{"formula": "Mg₃Rh₄V", "sg": "#166", "case": "Cu_{Rh} center (next to 7 Mg, 6 Rh and 1 V), on 1 of 16 sublattice sites", "xc": "DFT (PBEsol)", "ΔE_sub [eV]": 0.91}
{"formula": "CNi₃", "sg": "#167", "case": "Pd_{Ni} center, on 1 of 24 sublattice sites", "xc": "r2SCAN meta-GGA", "ΔE_sub [eV]": 0.49}
{"formula": "SbY₂", "sg": "#139", "case": "Ge_{Sb} center, on 1 of 10 sublattice sites", "xc": "r2SCAN meta-GGA", "ΔE_sub [eV]": 0.67}
{"formula": "InGa7Te3Se5", "sg": "P3m1", "case": "Cd substituting for Ga (site 3 of 7), 1 in 21", "xc": "PET-OMat-S (machine-learned potential)", "remark": "doubtful: it includes the strain energy of another functional's geometry", "ΔE_sub [eV]": 0.87}
{"formula": "AlMo", "sg": "#227", "case": "Ge_{Al} center, on 1 of 16 sublattice sites", "xc": "DFT (PBEsol)", "ΔE_sub [eV]": 0.87}
{"formula": "HfZrTi2N4", "sg": "R-3m", "case": "W substituting for Hf, 1 in 4", "xc": "MS-B86bl", "remark": "doubtful: it includes the strain energy of another functional's geometry", "ΔE_sub [eV]": 3.76}
{"formula": "BaCuScSe₃", "sg": "#63", "case": "Cl_{Se} center (4-fold site), on 1 of 18 sublattice sites", "xc": "r²SCAN+SOC", "remark": "doubtful: it includes the strain energy of another functional's geometry", "ΔE_sub [eV]": 0.33}
{"formula": "La2Pt3GaSi4", "sg": "C222", "case": "Sr substituting for La, 1 in 6", "xc": "DFT (PBEsol)", "ΔE_sub [eV]": 1.15}
{"formula": "Al₂Ti₃", "sg": "#166", "case": "Nb_{Ti} center (next to 7 Al and 7 Ti), on 1 of 21 sublattice sites", "xc": "r2SCAN meta-GGA", "ΔE_sub [eV]": 0.31}
{"formula": "AlAs₆In₆P", "sg": "#44", "case": "S_{As} center (site 3 of 3), on 1 of 12 sublattice sites", "xc": "r2SCAN meta-GGA", "ΔE_sub [eV]": 0.12}
{"formula": "In5Al3P7As", "sg": "R3m", "case": "Sb substituting for P (site 6 of 7), 1 in 28", "xc": "r2SCAN meta-GGA", "ΔE_sub [eV]": 0.95}
{"formula": "fergusonite YNbO4", "sg": "C2/c", "case": "H substituting for O (4-fold site), 1 in 16", "xc": "DFT-LDA", "remark": "doubtful: it includes the strain energy of another functional's geometry", "ΔE_sub [eV]": 5.80}
{"formula": "Al₃Ga₂InSb₆", "sg": "#8", "case": "Ge_{Ga} center (site 2 of 2), on 1 of 6 sublattice sites", "xc": "BLYP", "remark": "doubtful: it includes the strain energy of another functional's geometry", "ΔE_sub [eV]": 0.73}
{"formula": "FeGe₂", "sg": "#140", "case": "Na_{Ge} center, on 1 of 16 sublattice sites", "xc": "DFT (PBEsol)", "ΔE_sub [eV]": 1.22}
{"formula": "Ag₂HgS₂Se₂Sn", "sg": "#5", "case": "Te_{Se} center, on 1 of 8 sublattice sites", "xc": "r²SCAN+rVV10", "remark": "doubtful: it includes the strain energy of another functional's geometry", "ΔE_sub [eV]": 0.31}
{"formula": "B₁₂CaSn", "sg": "#225", "case": "N_{B} center, on 1 of 48 sublattice sites", "xc": "DFT (PBEsol)", "ΔE_sub [eV]": 1.27}
{"formula": "delafossite YCuO2", "sg": "R-3m", "case": "Rh substituting for Cu, 1 in 7", "xc": "r²SCAN+rVV10", "ΔE_sub [eV]": 1.89}
{"formula": "ordered Si₀.₅Ge₀.₁Sn₀.₄", "sg": "#119", "case": "P_{Si} center (site 3 of 3), on 1 of 15 sublattice sites", "xc": "DFT (PBEsol)", "ΔE_sub [eV]": 0.20}
{"formula": "L21 MgNi₂Sb", "case": "Ge_{Sb} center, on 1 of 8 sublattice sites", "xc": "r2SCAN meta-GGA", "ΔE_sub [eV]": -0.12}
{"formula": "Al₃GaLa₃", "sg": "#2", "case": "Ba_{La} center (14-fold site), on 1 of 12 sublattice sites", "xc": "DFT (PBEsol)", "remark": "doubtful: the cells may differ in a second way, such as a distortion that only some of them made, so their differences needn't come from the stated change", "ΔE_sub [eV]": 1.08}
{"formula": "AsS", "sg": "P212121", "case": "Se substituting for S (site 1 of 2), 1 in 16", "xc": "optB86b-vdW", "remark": "doubtful: it includes the strain energy of another functional's geometry", "ΔE_sub [eV]": 0.29}
{"formula": "AuRh₃Zn₄", "sg": "#47", "case": "Ag_{Au} center, on 1 of 4 sublattice sites", "xc": "MACE-MPA-0 (machine-learned potential)", "ΔE_sub [eV]": 0.30}
{"formula": "CaCu₆O₈", "sg": "#225", "case": "N_{O} center, on 1 of 32 sublattice sites", "xc": "MACE-MPA-0 (machine-learned potential)", "ΔE_sub [eV]": 3.54}
{"formula": "Ga₂In₄LaPd", "sg": "#123", "case": "Mg_{In} center, on 1 of 16 sublattice sites", "xc": "DFT (PBEsol)", "ΔE_sub [eV]": -0.36}
{"formula": "Co₈NbTi₃", "sg": "#8", "case": "Zr_{Ti} center (next to 12 Co and 4 Ti), on 1 of 9 sublattice sites", "xc": "HSE06 hybrid DFT", "remark": "doubtful: it includes the strain energy of another functional's geometry", "ΔE_sub [eV]": -0.06}
{"formula": "AgCu₅P", "sg": "#123", "case": "Te_{P} center, on 1 of 4 sublattice sites", "xc": "r2SCAN meta-GGA", "ΔE_sub [eV]": 1.48}
{"formula": "STeW", "case": "As_{Te} center in a sheet, on 1 of 12 sublattice sites", "xc": "PET-OMat-S (machine-learned potential)", "ΔE_sub [eV]": 0.20}
{"formula": "MoSi₂Zr₂", "sg": "#127", "case": "C_{Si} center, on 1 of 12 sublattice sites", "xc": "PET-OMat-S (machine-learned potential)", "ΔE_sub [eV]": 2.02}
{"formula": "AuGaTe₂", "sg": "#1", "case": "I_{Te} center (site 1 of 4), on 1 of 12 sublattice sites", "xc": "r²SCAN+SOC", "remark": "doubtful: it includes the strain energy of another functional's geometry", "ΔE_sub [eV]": 0.39}
{"formula": "Ag5Sn", "sg": "R32", "case": "Pb substituting for Ag (next to 10 Ag and 2 Sn), 1 in 20", "xc": "PET-MAD-S 1.6 (machine-learned potential)", "ΔE_sub [eV]": 0.51}
{"formula": "cubic double perovskite AlNbO₆Sr₂", "case": "Ir_{Nb} center, on 1 of 4 sublattice sites", "xc": "HSE06 hybrid DFT", "remark": "doubtful: it includes the strain energy of another functional's geometry", "ΔE_sub [eV]": 8.85}
{"formula": "Au₃CuIn₂", "sg": "#99", "case": "Al_{In} center (next to 6 Au and 4 Cu), on 1 of 8 sublattice sites", "xc": "HSE06 hybrid DFT", "ΔE_sub [eV]": -0.42}